According to r2SCAN, La2ZnBi4 in P-4m2 has a bulk elastic modulus of 54 GPa.

According to r2SCAN+rVV10, Pb27PdTi2O33 in P1 has a bulk elastic modulus of 33 GPa.

At the r2SCAN level, AgSbTe in C2/m shows a bulk elastic modulus of 26 GPa.

At the r2SCAN level, Ni$_{6}$Gd$_{3}$Si$_{2}$ in Im$\bar{3}$m shows a bulk elastic modulus of 122 GPa.

According to r2SCAN+rVV10, 1T-Sc$_{2}$CCl$_{2}$ has a bulk elastic modulus of 49 GPa.

At the r2SCAN level, NaK$_{3}$H$_{4}$ in Pm$\bar{3}$m shows a bulk elastic modulus of 16 GPa.

According to r2SCAN, Sr3CaAg4 in Pm has a bulk elastic modulus of 32 GPa.

At the r2SCAN+U+rVV10 level, Mn$_{2}$GeI$_{6}$ in P$\bar{3}$1m shows a bulk elastic modulus of 19 GPa.

At the r2SCAN level, alpha-lithium boron nitride shows a bulk elastic modulus of 75 GPa.

At the r2SCAN+rVV10 level, Zn$_{2}$MgSe$_{3}$ in Cc shows a bulk elastic modulus of 61 GPa.

According to r2SCAN, AlMg$_{11}$Ca in C2/m has a bulk elastic modulus of 39 GPa.

According to r2SCAN, Cu$_{2}$PdTi in Pmmn has a bulk elastic modulus of 167 GPa.